Compound & Symmetry & Case & Method & Average distance d$_{avg}$ from Pb to the 3 nearest atoms [Å] \\
\hline
SnPbSSe & Pmn2$_1$, orthorhombic & (4,4) superlattice & rVV10 & 2.977 \\